{"formula": "substitutional Si on Ta sites at the (11-21) twin boundary of WC-type TaN", "case": "on the Ta site under the strongest compression, 1 solute/0.66 nm²", "xc": "r²SCAN", "remark": "not checked against measurements", "segregation energy from a substitutional site in bulk TaN (negative if bound) [eV]": -0.04}